We ran r2SCAN+U+rVV10 on VMn2Br6 (space group C2/m) and found that its electron effective mass parallel to the layers is 1.3 m_e, its electron DOS effective mass is 4.5 m_e, its N_C (300 K) is 2.4e+20 per cm³, its energy offset of the next same-spin conduction band is 0.15 eV, its effective mass of holes is 7.4 m_e and its in-plane m_h* is 5.0 m_e.

We ran r2SCAN+rVV10 on MnS6F2 (space group C2/m) and found that its electron effective mass parallel to the layers is 1.6 m_e, its electron DOS effective mass is 1.7 m_e, its N_C (300 K) is 5.8e+19 per cm³, its energy offset of the next same-spin conduction band is 0.29 eV, its effective mass of holes is 2.6 m_e and its in-plane m_h* is 2.3 m_e.

We ran r2SCAN+U+rVV10 on FeCoBrCl4 (space group C2/m) and found that its electron effective mass parallel to the layers is 17 m_e, its electron DOS effective mass is 13 m_e, its N_C (300 K) is 1.2e+21 per cm³, its energy offset of the next same-spin conduction band is 0.02 eV, its effective mass of holes is 38 m_e and its in-plane m_h* is 31 m_e.

When LaBr3 (space group Cmcm) is calculated with r2SCAN+rVV10, the electron effective mass parallel to the layers is 2.3 m_e, the electron DOS effective mass is 1.6 m_e, the N_C (300 K) is 5.3e+19 per cm³, the spacing of the two lowest CBs is 0.15 eV, the effective mass of holes is 0.91 m_e and the in-plane m_h* is 0.68 m_e.

We ran r2SCAN+rVV10 on C22H24O16Sm2 (space group P-1) and found that its electron effective mass parallel to the layers is 7.7 m_e, its electron DOS effective mass is 6.8 m_e, its N_C (300 K) is 4.5e+20 per cm³, its spacing of the two lowest CBs is 0.16 eV, its effective mass of holes is 14 m_e and its in-plane m_h* is 9.5 m_e.

When VLiI4 (space group P-1) is calculated with r2SCAN+U+rVV10, the electron effective mass parallel to the layers is 4.1 m_e, the electron DOS effective mass is 3.5 m_e, the N_C (300 K) is 1.6e+20 per cm³, the energy offset of the next same-spin conduction band is 0.89 eV, the energy separation to the opposite-spin conduction band minimum is 1.39 eV and the effective mass of holes is 1.3 m_e.

When CuHP2O6 (space group C2/c) is calculated with r2SCAN+rVV10, the electron effective mass parallel to the layers is 0.74 m_e, the electron DOS effective mass is 0.85 m_e, the N_C (300 K) is 2e+19 per cm³, the spacing of the two lowest CBs is 2.20 eV, the effective mass of holes is 8.3 m_e and the in-plane m_h* is 7.8 m_e.

We ran r2SCAN+U+rVV10 on MnCaCl6 (space group C2) and found that its electron effective mass parallel to the layers is 2.8 m_e, its electron DOS effective mass is 1.7 m_e, its N_C (300 K) is 5.3e+19 per cm³, its energy offset of the next same-spin conduction band is 0.21 eV, its energy separation to the opposite-spin conduction band minimum is 1.89 eV and its effective mass of holes is 3.8 m_e.

We ran r2SCAN+rVV10 on InOF (space group Pmmn) and found that its electron effective mass parallel to the layers is 0.28 m_e, its electron DOS effective mass is 0.30 m_e, its N_C (300 K) is 4e+18 per cm³, its spacing of the two lowest CBs is 3.89 eV, its effective mass of holes is 1.7 m_e and its in-plane m_h* is 1.2 m_e.

When GePH (space group Cmc21) is calculated with r2SCAN+rVV10, the electron effective mass parallel to the layers is 0.24 m_e, the electron DOS effective mass is 0.31 m_e, the N_C (300 K) is 4.4e+18 per cm³, the spacing of the two lowest CBs is 1.52 eV, the effective mass of holes is 0.81 m_e and the in-plane m_h* is 0.73 m_e.

We ran r2SCAN+rVV10 on BiSbF8 (space group P2_1/m) and found that its electron effective mass parallel to the layers is 0.75 m_e, its electron DOS effective mass is 0.89 m_e, its N_C (300 K) is 2.1e+19 per cm³, its spacing of the two lowest CBs is 0.67 eV, its effective mass of holes is 5.5 m_e and its in-plane m_h* is 3.8 m_e.

When CuP4S3Br (space group P-1) is calculated with r2SCAN+rVV10, the electron effective mass parallel to the layers is 2.8 m_e, the electron DOS effective mass is 3.9 m_e, the N_C (300 K) is 2e+20 per cm³, the spacing of the two lowest CBs is 0.00 eV, the effective mass of holes is 2.1 m_e and the in-plane m_h* is 1.4 m_e.

We ran r2SCAN+rVV10 on CuNpO8Te2 (space group P-1) and found that its electron effective mass parallel to the layers is 3.2 m_e, its electron DOS effective mass is 8.4 m_e, its N_C (300 K) is 6.1e+20 per cm³, its energy offset of the next same-spin conduction band is 0.22 eV, its effective mass of holes is 3.2 m_e and its in-plane m_h* is 3.0 m_e.

When ThS3 (space group P2_1/m) is calculated with r2SCAN+rVV10, the electron effective mass parallel to the layers is 0.62 m_e, the electron DOS effective mass is 2.0 m_e, the N_C (300 K) is 6.9e+19 per cm³, the spacing of the two lowest CBs is 0.21 eV, the effective mass of holes is 1.6 m_e and the in-plane m_h* is 1.1 m_e.

When YPrNBr3 (space group C2/m) is calculated with r2SCAN+rVV10, the electron effective mass parallel to the layers is 1.5 m_e, the electron DOS effective mass is 1.5 m_e, the N_C (300 K) is 4.6e+19 per cm³, the spacing of the two lowest CBs is 1.35 eV, the effective mass of holes is 2.5 m_e and the in-plane m_h* is 1.7 m_e.

When TbPSe4 (space group P-1) is calculated with r2SCAN+rVV10, the electron effective mass parallel to the layers is 0.60 m_e, the electron DOS effective mass is 1.3 m_e, the N_C (300 K) is 3.7e+19 per cm³, the spacing of the two lowest CBs is 0.54 eV, the effective mass of holes is 1.6 m_e and the in-plane m_h* is 1.5 m_e.

When C14H12CdN4O5S2 (space group C2/c) is calculated with r2SCAN+rVV10, the electron effective mass parallel to the layers is 13 m_e, the electron DOS effective mass is 11 m_e, the N_C (300 K) is 8.5e+20 per cm³, the spacing of the two lowest CBs is 0.00 eV, the effective mass of holes is 20 m_e and the in-plane m_h* is 13 m_e.

When PtS2 (space group P2_1/c) is calculated with r2SCAN+rVV10, the electron effective mass parallel to the layers is 0.56 m_e, the electron DOS effective mass is 2.0 m_e, the N_C (300 K) is 7.2e+19 per cm³, the spacing of the two lowest CBs is 0.00 eV, the effective mass of holes is 0.66 m_e and the in-plane m_h* is 0.53 m_e.

We ran r2SCAN+rVV10 on ScBiBr6 (space group C2) and found that its electron effective mass parallel to the layers is 14 m_e, its electron DOS effective mass is 17 m_e, its N_C (300 K) is 1.8e+21 per cm³, its spacing of the two lowest CBs is 0.00 eV, its effective mass of holes is 1.7 m_e and its in-plane m_h* is 1.5 m_e.

We ran r2SCAN+U+rVV10 on MnAuCl4 (space group C2/c) and found that its electron effective mass parallel to the layers is 5.8 m_e, its electron DOS effective mass is 8.3 m_e, its N_C (300 K) is 6e+20 per cm³, its energy offset of the next same-spin conduction band is 0.00 eV, its effective mass of holes is 5.6 m_e and its in-plane m_h* is 3.8 m_e.

When PbCdCl4 (space group C2/m) is calculated with r2SCAN+rVV10, the electron effective mass parallel to the layers is 0.55 m_e, the electron DOS effective mass is 1.1 m_e, the N_C (300 K) is 3e+19 per cm³, the spacing of the two lowest CBs is 0.16 eV, the effective mass of holes is 2.0 m_e and the in-plane m_h* is 1.6 m_e.

When CdPdCl4 (space group P21/c) is calculated with r2SCAN+rVV10, the electron effective mass parallel to the layers is 2.0 m_e, the electron DOS effective mass is 2.1 m_e, the N_C (300 K) is 7.4e+19 per cm³, the spacing of the two lowest CBs is 0.22 eV, the effective mass of holes is 2.9 m_e and the in-plane m_h* is 2.1 m_e.

When SnGeI4 (space group P2/m) is calculated with r2SCAN+rVV10, the electron effective mass parallel to the layers is 0.26 m_e, the electron DOS effective mass is 0.43 m_e, the N_C (300 K) is 7e+18 per cm³, the spacing of the two lowest CBs is 0.45 eV, the effective mass of holes is 1.3 m_e and the in-plane m_h* is 1.0 m_e.

When UH12C8O6 (space group P-1) is calculated with r2SCAN+rVV10, the electron effective mass parallel to the layers is 31 m_e, the electron DOS effective mass is 33 m_e, the N_C (300 K) is 4.7e+21 per cm³, the spacing of the two lowest CBs is 0.01 eV, the effective mass of holes is 1.9 m_e and the in-plane m_h* is 1.3 m_e.